DFT results

Calculations on La₃MgGa₃Si₂O₁₄ [P321] with GGA-PBEsol yield a density of 5.28 g/cm^3.